Computed values

* reaction of adsorbed Si2H6 with adsorbed chlorine to form adsorbed SiH3SiH2 and adsorbed HCl on Si/Ti-terminated C54-TiSi2(131), with cell axes ordered a < b < c: optB88-vdW//rev-vdW-DF2 (remark: the same calculation in rev-vdW-DF2 missed its lab check; only an estimate, as no saddle converged; a reactant or product has no intact minimum) activation barrier with respect to the separately adsorbed reactants 2.28 eV
* MoS2 monolayer, one impact of a neutral 25 eV F atom, normal impact, aim point at in-plane distances of 1.44 and 1.89 Å from two outermost-layer S atoms, sample at 0 K, depths referenced to the topmost host atom, negative outward: r2SCAN molecular dynamics (remark: one trajectory, not a mean) lattice kinetic energy of the slab at time 25.6 fs 2.47 eV, lattice kinetic energy of the slab at time 34.8 fs 3.31 eV, lattice kinetic energy of the slab at time 45.3 fs 4.31 eV, lattice kinetic energy of the slab at time 60.6 fs 3.22 eV, lattice kinetic energy of the slab at time 70.8 fs 2.89 eV, lattice kinetic energy of the slab at time 112.2 fs 5.79 eV
* the reaction SiHCl3* → SiCl3* + H* on Si-terminated CoSi2(111) precovered with 3.4 acac per nm², 1.49 nm² cell, acac: acetylacetonate: r2SCAN+rVV10//rev-vdW-DF2 (remark: the same calculation in rev-vdW-DF2 missed its lab check on clean surfaces' barriers; the layer rearranges into a lower form than its reference; the layer has a lower arrangement that the search missed; counts from the reactant's rearranged layer; the barrier may be too low, as DFT didn't follow the whole path; a lower path may have been missed) intrinsic activation energy of the surface step, from the adsorbed reactant 2.34 eV
* a-Si2N2O (1.7 NH2 nm⁻², 3.4 OH nm⁻², 3.4 NH nm⁻²), etch step (*NH)2(*O)Si(OH) + HCl(g) → (*NH)2SiCl(OH) + *OH (HCl breaking the Si-O back bond), cleavage of the 1.66 Å bond of the Si initially coordinated by O at 1.62 and 1.66 Å and N at 1.70 and 1.73 Å, cell area 1.18 nm²: transition-state theory on RPBE//r2SCAN+rVV10 (remark: r2SCAN+rVV10 missed its lab check on barriers; a higher saddle may lie on the way; a proton is already shared or passed in the adsorbed state; its edge-sharing tetrahedra may be unusually reactive; one patch of a glass that a learned potential made; one site of one small amorphous model; the saddle covers only a later part of the step; the surface is metastable, as it has a lower form) log10 of the forward rate constant (s⁻¹) at 25 °C, starting from the adsorbed reactant -19.0, log10 of the forward rate constant (s⁻¹) at 250 °C, starting from the adsorbed reactant -5.2, log10 of the forward rate constant (s⁻¹) at 600 °C, starting from the adsorbed reactant 2.2
* gaseous GaMe2(CH2SiMe3), name: dimethyl(trimethylsilylmethyl)gallium: G0W0@ωB97X-D3(BJ)//ωB97X-D3(BJ) (remark: not checked against measurements) binding energy of the occupied level numbered 8 from the HOMO, degenerate sets counted once 14.5 eV, binding energy of the occupied level numbered 9 from the HOMO, degenerate sets counted once 15.4 eV, binding energy of the occupied level numbered 10 from the HOMO, degenerate sets counted once 21.0 eV, binding energy of the occupied level numbered 11 from the HOMO, degenerate sets counted once 21.5 eV, binding energy of the occupied level numbered 12 from the HOMO, degenerate sets counted once 21.9 eV, binding energy of the occupied level numbered 13 from the HOMO, degenerate sets counted once 21.9 eV
* amorphous gallium zinc oxide with an atomic Ga:Zn ratio of 2:1, Zn atom (bonded to 4 O; 3.36 Å from the defect) at interstitial H (charge -1; as H on metal; nearest metals Zn at 1.6 Å, Ga at 1.9 Å, Ga at 2.9 Å, Ga at 2.9 Å and Ga at 3.0 Å): LAK on r2SCAN geometries (remark: such values missed their lab check; a learned potential made the glass; usually not the lowest form at this charge) C_Q(⁶⁷Zn) 26.1 MHz
* C-type yttrium oxide, Y-site Sb, yttrium site having 6 oxygen neighbours, mean distance 2.28 Å, excess of spin-up over spin-down worth 0 μB at charge -2 and 1 μB at charge -3: DD-r2SCAN (remark: a lower electronic state was found; it has rearranged away from the named sites; one charge is never the lowest (negative U); one vibration describes it poorly; the host also self-traps holes; such values missed their lab check) luminescence band width at 0 K for capture of a hole by the defect with charge -3 0.44 eV
* splitting of surface-bound Ta(NH3)F5 into surface-bound TaF5 and NH3 on the nitrogen-terminated (10-11) face of the epsilon phase of TaN: optB88-vdW//rev-vdW-DF2 (remark: the same calculation in rev-vdW-DF2 missed its lab check) intrinsic activation energy of the surface step, from the adsorbed reactant 0.86 eV
* pre-reaction complex of the gas-phase ligand exchange RuF5 + Al(CH3)2Cl → RuClF4 + Al(CH3)2F, spin-3/2 state: PW6B95-D3(BJ)//ωB97X-D3(BJ) (remark: not checked against measurements) H(298 K) − ΣH(free reactants, 298 K) -162.8 kJ mol⁻¹
* gaseous MgCp2(NH3), name: amminebis(cyclopentadienyl)magnesium: binary-encounter-Bethe (BEB) theory on Hartree-Fock orbitals with an ωB97M-V threshold (remark: not checked against measurements) total electron-impact ionization cross section at 50 eV 27.2 Å², total electron-impact ionization cross section at 70 eV 28.3 Å², total electron-impact ionization cross section at 100 eV 27.2 Å², total electron-impact ionization cross section at 200 eV 21.3 Å², total electron-impact ionization cross section at 500 eV 12.3 Å², total electron-impact ionization cross section at 1000 eV 7.43 Å²
* gas-phase oxidative addition Pt(CH3)2(COD) + N2H4 → Pt(CH3)2(NH2)2(COD), cod: 1,5-cyclooctadiene: ωB97M-V//ωB97X-D3(BJ) (remark: this method missed its lab check on transition metals' reaction enthalpies; the path may end in a higher isomer of the product) molar reaction enthalpy ΔrH at T = 298 K 29.1 kJ mol⁻¹, reaction Gibbs energy ΔrG at 100 °C and 1 bar 90.3 kJ mol⁻¹, reaction Gibbs energy ΔrG at 200 °C and 1 bar 106.8 kJ mol⁻¹, reaction Gibbs energy ΔrG at 300 °C and 1 bar 123.0 kJ mol⁻¹, reaction Gibbs energy ΔrG at 400 °C and 1 bar 139.0 kJ mol⁻¹
* bare W(110), band of the scissor of CH2 bonded to C and Ru (mixed with the C-C stretch of CH2 bonded to C and Ru; 2 modes per cell) at the reacting site after the step Ru(dmbd)(CO)3 → Ru(dmbd)(CO)2* + CO* (dmbd = 2,3-dimethylbutadiene), 1.1 nm² cell: rev-vdW-DF2 (remark: such values missed their lab check in r2SCAN+rVV10; the product may have lower forms) intensity-weighted band center in the harmonic approximation 1467 cm⁻¹
* OH/H-terminated Ge(100)-(2×1), one OH and one H per dimer with the OH all on one side of the row, with 2.3 OH per nm² replaced by F, reaction OH(surface) + 1/2 F2(g) → F(surface) + 1/2 O2(g) + 1/2 H2(g), simulation cell with a 1.28 nm² cross-section parallel to the surface: RPBE//r2SCAN+rVV10 (remark: r2SCAN+rVV10 missed its lab check on metals) mean reaction energy between zero coverage and this coverage -0.65 eV
* 4H-SiC (space group P63mc), C on Si's site next to S on C's site, 4H polytype, charge +1, spin 1/2, on the hexagonal site of C and the quasi-cubic site of Si, about Cs symmetry, nucleus: S with 3 Si at 2.13 to 2.15 Å, part of the defect, 2.45 Å from the atom with the most spin: DD-PBE0 on HSE06 geometries (remark: the isotropic part lacks core polarization) ³³S Fermi contact hyperfine coupling 44.9 MHz, uniaxial hyperfine constant (A∥ − a)/2 of sulfur-33 1.77 MHz
* nickel monoaluminide (space group Pm-3m), randomly distributed Cl_Ni substitutional defects, c = 6.1/100 per lattice site, or 12% relative to Ni sites only: r2SCAN on PBEsol geometries (remark: many defects may have changed form on relaxing) approximate Ni share of the projected DOS at the Fermi level 87 %, approximate Al share of the projected DOS at the Fermi level 11 %, approximate Cl share of the projected DOS at the Fermi level 2 %
* bare GaN(10-10), O atom (bonded to C) of intact adsorbed CoCp(CO)2, coverage 1.01 per nm²: r2SCAN+rVV10 internuclear distance of the oxygen-carbon bond 1.17 angstrom, height z (z = 0 at the top heavy atom of the adsorbate-free surface) 2.1 angstrom
* clean α-Al2O3(1-102) slab, intact adsorbed EtOH, surface coverage 0.82 nm⁻²: r2SCAN on r2SCAN+rVV10 geometries adsorption-induced vacuum level shift ΔE_vac (relative to the surface without adsorbate) -0.60 eV
* alpha-quartz silica (space group P3_221), Si-site P neighboring O-site C, spin magnetic moments of 2 and 1 μB in charge states +1 and 0, respectively: r²SCAN (remark: such energies were too low in their lab check) vertical emission energy for radiative electron capture at charge state +1 2.90 eV, vertical electron photoionization energy of the defect in charge state 0 5.51 eV, vertical transition energy for radiative hole capture, initial charge state 0 1.10 eV, vertical photoionization energy for hole emission from charge state +1 3.70 eV
* gas-phase abstraction Ru(dmbd)(CO)3 + O → Ru(CH3C(CH2)C(CH2)CH2)(CO)3 + OH, dmbd: 2,3-dimethylbutadiene: ωB97X-D3(BJ) entropy of activation along the spin-triplet route from free reactants at 298 K (1 bar standard state) -120.6 J/(mol K), zero-point energy contribution to the activation enthalpy relative to the separated reactants on the triplet pathway -14.7 kJ mol⁻¹
* Cr at a Σ = 11 (113)[1-10] symmetric tilt GB in body-centred cubic Mo, solute concentration at the boundary of 1 atom/0.99 nm²: PBEsol (remark: only its sign in r2SCAN was checked against measurements) Δ(2γ_int) per solute atom in the Rice-Wang model, solute at its most stable site on either fracture surface (negative = embrittling) 0.87 eV
* heavily zinc-doped 3C-SiC (F-43m, doping concentration 1.5×10²¹ cm⁻³, 3.12% C-site substitution), non-SOC calculation, ordered array of neutral impurities, host at its undoped r2SCAN lattice constants: HSE06 on r2SCAN geometries (remark: not checked against measurements; the valence band edge is ill-defined) calculated ⟨EIB⟩ − EV of the lowest majority-spin gap impurity band 0.87 eV, calculated E_min(IB, majority spin) − E_VBM for the lowest in-gap impurity band 0.85 eV, calculated top of the lowest impurity band in the majority-spin channel in the band gap, measured from the valence band maximum 1.51 eV, lowest in-gap impurity-band filling (majority spin) 100 %, fraction on Zn of the lowest majority-spin impurity band in the gap 29 %, share on Zn's neighbours of the lowest majority-spin impurity band in the gap 31 %
* the reaction CH3OH* → CH3O* + H* on Ru(0001) precovered with 1.9 chd per nm², 1.59 nm² cell, chd: 1,3-cyclohexadiene: r2SCAN+rVV10//rev-vdW-DF2 (remark: not checked against measurements) reaction energy with each species adsorbed separately -0.77 eV
* Cl-terminated Si(100)-(2×1) (one Cl per dimer atom), etch step (*Si)2(*SiCl)CCl + HCl(g) → (*Si)2CHCl + *SiCl2 (HCl breaking the C-Si dimer bond; C in place of the reacting Si atom), computational cell spanning 1.18 nm² in the surface plane: transition-state theory on HSE06-D3(BJ)//r2SCAN+rVV10 with a ωB97M-V cluster correction (remark: r2SCAN+rVV10 missed its lab check on barriers; a lower path may exist) log10 of the rate of passage through the TS in s⁻¹ per free site from the gas-phase reactant at 1 Torr and 25 °C -29.9, log10 of the rate of passage through the TS in s⁻¹ per free site from the gas-phase reactant at 1 Torr and 250 °C -15.7, log10 of the rate of passage through the TS in s⁻¹ per free site from the gas-phase reactant at 1 Torr and 600 °C -8.0, log10 of the forward rate constant (s⁻¹) at 25 °C, starting from the adsorbed reactant -23.4
* Ta(NMe2)5 adsorbed on bare NiSi(010), in the setting Pnma, whose b is the shortest axis, coverage 0.44 per nm², reacted: split into TaC8H24N4 (on Ni and Si) and C2H6N (on Ni and Si), 1 Ta-N bond opened: rev-vdW-DF2 (remark: not checked against measurements; the thin slab distorts; the surface is metastable, as it has a lower form; other products may be lower) E_ads for reactive adsorption from the gas phase (negative if exothermic) -2.46 eV
* bare Cu(100), ordered monolayer of the thiol C11H25NS (R-SH → RS* + ½ H2, R = 11-aminoundecyl), 4.51 molecules per nm², 2 per cell: rev-vdW-DF2 (remark: not checked against measurements; without the metal adatoms that real thiolates bind) per-molecule reaction energy ΔEr (from the uncoated surface and gaseous reactant, ΔEr < 0 favorable) -2.39 eV, monolayer formation energy per unit area from the uncoated surface and the gas (negative if favourable) -10.8 eV/nm²
* amorphous gallium zinc oxide with an atomic Ga:Zn ratio of 5:1, Ga atom (bonded to 5 O; 1.99 Å from the defect) at an O vacancy with two H 2.7 and 4.2 Å away (charge +2; as one H on metal and a hydroxyl; the missing O was bonded to 3 Ga; the metals nearest to the vacant site are Ga at 2.0 Å, Ga at 2.1 Å, Ga at 2.4 Å, Ga at 2.8 Å and Ga at 3.4 Å): r²SCAN (remark: not checked against measurements; a learned potential made the glass; without the cell's charged background, about 0.2 eV higher per unit of positive charge; with the core hole its sign may differ) Ga 1s binding energy shift in the initial-state approximation, relative to the Ga mean in the pristine film 0.62 eV, Ga 1s binding energy shift in the initial-state approximation, relative to the same atom without the defect 0.75 eV
* scission of Al(C2H5)3Cl* into Al(C2H5)2Cl* and C2H5* on Al-terminated ZrAl3 (110) in the D0₂₃ (ZrAl3-type) structure: harmonic transition-state theory on RPBE//rev-vdW-DF2 base-10 logarithm of the forward reaction rate constant in s⁻¹ at 200 °C 7.5, base-10 logarithm of the forward reaction rate constant in s⁻¹ at 300 °C 8.5, base-10 logarithm of the forward reaction rate constant in s⁻¹ at 400 °C 9.2, log10 of the backward rate constant in site⁻¹ s⁻¹ at 300 °C and unit coverages 5.2
* S vacancy with added O near the interface of amorphous Al2O3 on monolayer MoS2, within 1L MoS2, 1.5 Å away from interface no. 1: r2SCAN+rVV10 (remark: one site in one model; not checked against measurements) binding energy of O relative to a free O atom (positive if bound), charge state 0 before and after binding 7.16 eV, binding energy (positive if bound) relative to a free O atom, Fermi level at the VBM of monolayer MoS2 7.16 eV, binding energy (positive if bound) relative to a free O atom, Fermi level at mid-gap of monolayer MoS2 7.16 eV
* the aqueous cleavage of the Si-Si bond of Si(OH)3-Si(SiH3)2GeH3 (a cluster model of SiGe) by water, 3 further explicit waters, in pure water, an alternative to the lowest path found, associative path: LC-ωPBE-D3(BJ)/SMD//B3LYP-D4 (remark: this method missed its lab check) free energy of activation ΔG_act (25 °C, max. rise from reactants or any prior minimum) 89.4 kJ mol⁻¹
* a free-standing (001) film of 6 cation layers cut from antipolar orthorhombic (Pbca) HfO2, indexed on a 10.0 × 5.2 × 5.0 Å cell, bare, doped with 2 Al for Hf and 1 O vacancy per 52 Å² cell, dopants in the second cation layer: PBEsol on r2SCAN+rVV10 geometries (remark: not checked against measurements; includes a move of the O vacancy to the surface) ΔE_sol vs. corundum and monoclinic HfO2 0.475 eV per Al, change in vacuum-level discontinuity on dopant incorporation (surface near the dopants minus remote surface) 0.99 eV
* amorphous indium gallium oxide with an atomic In:Ga ratio of 2:1, O atom (bonded to 2 In and 1 Ga at 1.83 to 2.22 Å), quenched structure 3, no defects: r²SCAN (remark: such values missed their lab check; a learned potential made the glass) NQCC C_Q for ¹⁷O 5.13 MHz, EFG asymmetry parameter η 0.66
* reaction SiI2OCH3* → SiIOCH3* + I* on Si-terminated ZrSi2(021) (axes c < a < b): harmonic transition-state theory on optB88-vdW//rev-vdW-DF2 (remark: the same calculation in rev-vdW-DF2 missed its lab check on barriers) base-10 logarithm of the forward reaction rate constant in s⁻¹ at 200 °C 10.3, base-10 logarithm of the forward reaction rate constant in s⁻¹ at 300 °C 10.7, base-10 logarithm of the forward reaction rate constant in s⁻¹ at 400 °C 11.1, log10 of the backward rate constant in site⁻¹ s⁻¹ at 300 °C and unit coverages 5.2